Simulation summary

crystal  symmetry  system  functional  electronic density of states near the Fermi level (within about 0.2 eV) [states/eV per atom]  largest on-site spin moment [Bohr magnetons]
cubic PbCNi3  Pm-3m  constrained to the MgCNi3 lattice  GGA-PBEsol  0.532  0.000